Calculated properties

According to HSE06, a Si$_{Hf}$-v$_{O}$ pair in hafnium silicate (HfSiO$_4$) (space group I4$_1$/amd, tetragonal) (in its lowest form at each charge) (remark: its two charges lie on unlike sites or axes; it may have changed its form; not checked against measurements) has a Fermi level above E$_V$ at which the stable charge state changes between +2 and 0, with +2% biaxial strain in the (001) plane of 3.826 eV.